DFT results

| Compound | Symmetry | Case | Method | Result |
|---|---|---|---|---|
| ordered Mg0.2Cd0.8Se | I-4m2 | - | DFT-PBEsol | hole effective mass (harmonic mean over directions) 0.217 m_0; shear modulus (VRH average) 15.20 GPa; Hill Young's modulus EH 41.50 GPa; elastic stiffness coefficient c11 77.09 GPa; elastic stiffness coefficient c12 32.40 GPa |
| Pd5PtGe3 | Amm2 | - | PET-OMat-S (machine-learned potential) | atomic volume 15.6 A^3/atom |
| La3SiI5 | P-1 | (010) facet, d_slab = 8.7 Å | DFT (r2SCAN) | surface energy per unit area 0.09 J/m² |
| GaAl2As3 | Imm2 | (010) facet, d_slab = 6.1 Å | HSE06@PBE | calculated Eg (direct) 1.406 eV |